TaNbRu3 (Cmcm); r2SCAN-L; density of states within about 0.4 eV of the Fermi level: 0.696 states/eV per atom
Hf4 Ir3 Zn1 (I4/mmm), neutral hafnium on the zinc site, 32-atom host supercell; DFT-r2SCAN; density of states within about 0.4 eV of the Fermi level: 0.622 states/eV per atom
Mo3 Nb1 Ta4 (Pmmm), neutral helium interstitial defect, 32-atom host supercell; DFT-HSE06; density of states within about 0.4 eV of the Fermi level: 0.722 states/eV per atom
Ir6 Nb1 V1 (P$\bar{6}$m2); AM05; density of states within about 0.4 eV of the Fermi level: 0.459 states/eV per atom; energy of mixing from VIr3 and NbIr3 in the P63/mmc structure: 21.85 meV/atom
Al8 Hf3 Sc1 (P3m1), neutral nitrogen interstitial defect, 36-atom host supercell; DFT-HSE06; density of states within about 0.4 eV of the Fermi level: 0.277 states/eV per atom
Ag1 W3 (Pm$\bar{3}$m), substitutional niobium impurity at the tungsten site, sublattice concentration 1/24; DFT-HSE06; density of states within about 0.4 eV of the Fermi level: 0.462 states/eV per atom
Co1 Ni2 Si4 Ti2 (P3m1), neutral nickel on the cobalt site, 36-atom host supercell; r2SCAN+rVV10; density of states within about 0.4 eV of the Fermi level: 0.256 states/eV per atom
Fe1 Pt4 (R$\bar{3}$m), substitutional aluminum impurity at the iron site, sublattice concentration 1/7; DFT-r2SCAN; density of states within about 0.4 eV of the Fermi level: 0.941 states/eV per atom; spin polarisation near the Fermi level: -9.03 %; net spin moment of the cell: 23.5 μB; largest spin moment on one atom: 3.172 μB
Pt3 S1 Se3 Te2 (Cm), neutral platinum vacancy (next to 5 Se and 1 Te), 27-atom host supercell; HSE06+D3(BJ) (remark: doubtful: the average over energy may be far from the value at the Fermi level itself, and can even change the other way); density of states within about 0.4 eV of the Fermi level: 0.136 states/eV per atom
Al1 Au2 Mg3 Y3 (P31m), substitutional lead impurity at the magnesium site, sublattice concentration 1/9; revTPSS; density of states within about 0.4 eV of the Fermi level: 0.544 states/eV per atom
Pd13 Si2 (P$\bar{1}$), substitutional arsenic impurity at the silicon site, sublattice concentration 1/4; r2SCAN+SOC; density of states within about 0.4 eV of the Fermi level: 0.773 states/eV per atom
YSc2O4 (Cmcm), neutral O interstitial, 42-atom cell; HSEsol; density of states within about 0.4 eV of the Fermi level: 0.095 states/eV per atom
Cu3AsS4 (P-43m), Se substituting for S, 1 in 16; mBEEF; density of states within about 0.4 eV of the Fermi level: 0.359 states/eV per atom
ZrPtNi2Pd2 (Imm2); DFT (LDA); density of states within about 0.4 eV of the Fermi level: 0.924 states/eV per atom
Ga8As3Sb5 (P1), P substituting for Sb (site 5 of 5), 1 in 10; DFT-PBEsol; density of states within about 0.4 eV of the Fermi level: 0.048 states/eV per atom
Zr3NbCu2 (P4/mmm), Sc substituting for Nb, 1 in 4; optB88-vdW; density of states within about 0.4 eV of the Fermi level: 1.097 states/eV per atom
Ti7GaN2 (Fm-3m); DFT-PBEsol (remark: doubtful: the average over energy may be far from the value at the Fermi level itself, and can even change the other way); density of states within about 0.4 eV of the Fermi level: 0.869 states/eV per atom
Al1 Cu4 Ge3 Y2 (C222), substitutional zinc impurity at the germanium site (5-fold site), sublattice concentration 1/9; DFT-r2SCAN; density of states within about 0.4 eV of the Fermi level: 0.312 states/eV per atom
Pt2 Sn3 (P6$_3$/mmc), substitutional copper impurity at the platinum site, 25% Cu doping; rev-vdW-DF2; density of states within about 0.4 eV of the Fermi level: 0.360 states/eV per atom
Ca3 Ga3 Ni2 (P2$_1$/m), substitutional hafnium impurity at the calcium site (9-fold site), sublattice concentration 1/12; DFT-PBEsol; density of states within about 0.4 eV of the Fermi level: 0.654 states/eV per atom
Al4 As3 Ga2 N3 (P3m1), substitutional tellurium impurity at the arsenic site (next to 1 Al and 3 Ga), sublattice concentration 1/9; DFT-HSE06; density of states within about 0.4 eV of the Fermi level: 0.090 states/eV per atom
A15 Nb$_3$Pt (Pm$\bar{3}$n); HSE03 (remark: doubtful: the average over energy may be far from the value at the Fermi level itself, and can even change the other way); density of states within about 0.4 eV of the Fermi level: 0.970 states/eV per atom
HfV3In2C2 (P3m1); HISS; density of states within about 0.4 eV of the Fermi level: 0.375 states/eV per atom
Mo3 Nb1 Se4 Te4 (P3m1); BEEF-vdW; density of states within about 0.4 eV of the Fermi level: 0.346 states/eV per atom